DFT results

Sr3Ni2Cu4P6 (space group Immm) | r2SCAN+rVV10 | volume: 17 Å^3/atom